Calculated properties

reaction CH3Br* → CH3* + Br* on Al-terminated D023-ZrAl3(110); RPBE//rev-vdW-DF2 (remark: not checked against measurements); ΔEr (each adsorbed species calculated separately): -1.92 eV
Si(100)-(2×1), with one Cl on each dimer atom, etch step (*Si)2SiCl2 + F(g) → (*Si)SiCl2F + *Si• (F• breaking the Si-Si back bond; once the site has reacted with 1 Cl2), 1.18 nm² cell; HSE06-D3(BJ)//r2SCAN+rVV10 with a CCSD(T) cluster correction (remark: not checked against measurements; includes the strain of a crowded layer; the path was followed in a higher electronic state); ΔE_rxn (separated reactants → product): -4.74 eV
reaction Ru(CH3NC(CH3)NCH2)(Me-amd)* → Ru(Me-amd)* + CH3NC(CH3)NCH2* on Al/Ru-terminated RuAl(110), Me-amd: N,N'-dimethylacetamidinate; r2SCAN+rVV10//rev-vdW-DF2 (remark: this method puts whole depositions too far uphill; the slab's lower magnetic state isn't used); ΔEr (each adsorbed species calculated separately): 0.35 eV
the reaction Ti(CH3)Cl3* + SiCl3* → Ti(CH3)Cl2* + SiCl4* on Si-terminated C49-TiSi2(021) (axes a < c < b); rev-vdW-DF2 (remark: this method puts whole depositions too far uphill; an adsorbed state has a lower form, perhaps behind a barrier; the surface itself rearranges); ΔEr (each adsorbed species calculated separately): -0.26 eV
the reaction CH3N(CH3)CH2CH* → CH3N(CH3)CHCH* + H* on Co/Si-terminated CoSi2(110); rev-vdW-DF2 (remark: not checked against measurements); ΔEr (each adsorbed species calculated separately): 0.20 eV
Ni(tmeda)Cl2* + AlCl2* → Ni(tmeda)Cl* + AlCl3* on the Al-terminated Ni2Al3(10-11) surface, tmeda: tetramethylethylenediamine; r2SCAN+rVV10//rev-vdW-DF2 (remark: this method puts whole depositions too far uphill); ΔEr (each adsorbed species calculated separately): -0.82 eV
the reaction CH2C(O)CHCC* → CHC(O)CHCC* + H* on Rh(100); RPBE//rev-vdW-DF2 (remark: not checked against measurements); ΔEr (each adsorbed species calculated separately): 0.44 eV
the reaction AlH(CH3)2* → Al(CH3)2* + H* on Al/Rh-terminated RhAl(110) precovered with 11.9 F per nm², 1.01 nm² cell; r2SCAN+rVV10//rev-vdW-DF2 (remark: this method puts whole depositions too far uphill; the surface itself rearranges; an adsorbed state may be short-lived; it may split as it lands; the layer rearranges into a lower form than its reference; the layer has a lower arrangement that the search missed; may include a further rebuilding of the surface); ΔEr (each adsorbed species calculated separately): -0.27 eV
Pt(111) clean surface, reaction Me* → CH2* + H* (ligand's decomposition on a metal; following CH4 → Me* + H), surface cell area 1.07 nm²; r2SCAN+rVV10 (remark: not checked against measurements; its electronic state is in doubt); ΔrE: 0.09 eV
Al(dmap)Cl2(ads) → AlCl2(ads) + dmap(ads) on Al-terminated NiAl(100), dmap: 1-dimethylamino-2-propoxide; RPBE//rev-vdW-DF2 (remark: this method puts whole depositions too far uphill); ΔEr (each adsorbed species calculated separately): 0.05 eV
TaBr* → Ta* + Br* on Al3Ta(110), Al termination, I precoverage 2.9 nm⁻², 1.4 nm² surface supercell; r2SCAN+rVV10//rev-vdW-DF2 (remark: this method puts whole depositions too far uphill; an adsorbed state may be short-lived); ΔEr (each adsorbed species calculated separately): 0.15 eV
otherwise clean Ge(001)-2×1, reaction AsH2* → AsH* + H* (decomposition of an adsorbed fragment; the group's H moves to a surface Ge atom that is three or more bonds from its site, and its As atom bonds to a surface Ge atom that is two bonds from its site) at the two atoms of one dimer (Ge-AsH2 and Ge-H), 2.56 nm² cell; r2SCAN+rVV10 (remark: not checked against measurements); energy of reaction to the product, lowest-energy site found: -0.29 eV
silicon-rich amorphous SiN:H network in which H makes up 13% of the atoms (Si52N56H16 cell), reaction Si-Si + NH3 → Si-NH2 + H-Si of one molecule with one Si-Si bond, selected Si–Si bond, r = 2.43 Å, low TS energy, attacked Si bound to 3 N and 1 Si, leaving Si bound to 1 H, 2 N and 1 Si at 106°, 110° and 117° to the bond; PBE0-D3(BJ) on r2SCAN+rVV10 geometries (remark: the same calculation in r2SCAN+rVV10 missed its lab check on reaction energies; the glass is a bond-switching model; other bonds change too); energy of reaction from the separated gas molecule and glass, negative when energetically favored: -0.60 eV
pristine GaP(110) surface, etch step (*F)(*PF)GaF2 → the surface without it + GaF3(g) (GaF3 leaving; once the site has reacted with 3 F2), surface unit cell of 1.25 nm²; ωB97M-V//r2SCAN+rVV10 (remark: not checked against measurements; it's only for a move to another site); ΔE_rxn (to adsorbed products): -0.04 eV
H-terminated InN(0001) apart from the reaction site, reaction AlCl3(g) + NH2* → NH(AlCl2)* + HCl(g) (exchange with a surface group; the two bonds swap partners) at a surface In atom, 0.75 ML H coverage, H on an adjacent In, 1.30 nm² surface cell; HSE06-D3(BJ)//r2SCAN+rVV10 (remark: not checked against measurements; other bonds change too; the surface rearranged as it relaxed); reaction energy with both reactants and products at infinite separation: -0.44 eV; energy of reaction from isolated reactants to adsorbed products, before any product desorbs: -0.71 eV; desorption energy of the gaseous product: 0.26 eV
amorphous As2Se3, reaction As-As + HF → As-F + H-As of one molecule with one As-As bond, at one 2.57 Å bond picked for a low transition state, with the attacked As bonded to 2 Se and 1 As, and the leaving As to 2 Se and 1 As at angles of 93° and 104° to the bond; rev-vdW-DF2 on r2SCAN+rVV10 geometries (remark: the same calculation in r2SCAN+rVV10 missed its lab check on reaction energies; a learned potential made the glass); energy of reaction from the separated gas molecule and glass, negative when energetically favored: 0.15 eV
SiCl2F2* → SiCl2F* + F* on Si/Ti-terminated Ti5Si3(0001); optB88-vdW//rev-vdW-DF2 (remark: not checked against measurements; the program warned about an electronic state); ΔEr (each adsorbed species calculated separately): -1.46 eV
elementary step HCOOH* → CHOH* + O* on Cl-covered Ru(0001) with 5.9 preadsorbed Cl atoms per nm², 1.02 nm² surface supercell; r2SCAN+rVV10//rev-vdW-DF2 (remark: not checked against measurements; an adsorbed state may be short-lived); ΔEr (each adsorbed species calculated separately): 0.09 eV
BPSG oxide with atomic ratios B/Si = 3/14 and P/Si = 2/14 (simulation cell Si28B6P4O75), reaction P=O + HCl → P(Cl)-OH of one molecule with one P=O bond, at one 1.46 Å bond picked as typical, with the attacked P bonded to 4 O, and the double bond's O to 1 P; r2SCAN on r2SCAN+rVV10 geometries (remark: the same calculation in r2SCAN+rVV10 missed its lab check on reaction energies; the glass is a bond-switching model; the molecule splits at another bond first); energy of reaction from the separated gas molecule and glass, negative when energetically favored: 1.11 eV
fluorinated α-Al2O3 (0001) surface with an F coverage of 15.3 nm⁻², ligand transfer F* + SiCl(CH3)3 → Cl* + SiF(CH3)3, which hands Cl to a top Al atom (originally bonded to 3 O and 3 F), surface unit cell of 1.37 nm²; r2SCAN+rVV10 (remark: not checked against measurements; a surface atom is also pulled from its site; the product has a lower form); energy of the separated products relative to the separated reactants: 2.47 eV; product desorption energy: 0.97 eV
SnF4(001), ligand transfer F* + BCl3 → Cl* + BFCl2, which hands Cl to a top Sn atom (originally bonded to 6 F; already with 2 Cl in place of as many F), surface unit cell of 1.65 nm²; rev-vdW-DF2//r2SCAN+rVV10 (remark: not checked against measurements; the product has a lower form); energy of the separated products relative to the separated reactants: -0.25 eV
a-Hf2Si2O5N2, reaction Hf-N + HCl → Hf-Cl + H-N of one molecule with one Hf-N bond, for one representative 2.41 Å Hf–N bond, attacked Hf coordinated by 5 O and 3 N, leaving N by 2 Si and 2 Hf, at 90°, 97° and 129° to the breaking bond; r2SCAN+rVV10 (remark: this method missed its lab check on reaction energies; a learned potential made the glass; other bonds change too; the search is unsure in glasses with a metal; the molecule falls apart with no barrier; the attacked bond doesn't fully break); energy of reaction from the separated gas molecule and glass, negative when energetically favored: 0.21 eV
reaction ScBr* → Sc* + Br* on Sc/Si-terminated ScSi(010) (axes c < a < b); RPBE//rev-vdW-DF2 (remark: this method puts whole depositions too far uphill); ΔEr (each adsorbed species calculated separately): 0.49 eV
a-ZnSnO3, reaction Sn-O + H2 → Sn-H + H-O of one molecule with one Sn-O bond, scission of one typical 2 Å bond, first shell of attacked Sn: 5 O, of departing O: 2 Sn + 1 Zn, O-centered angles involving this bond 126° and 132°; r2SCAN+rVV10 (remark: this method missed its lab check on reaction energies; a learned potential made the glass; the search is unsure in glasses with a metal; reducing the cations instead may be far more favourable; the attacked bond doesn't fully break); energy of reaction from the separated gas molecule and glass, negative when energetically favored: 0.98 eV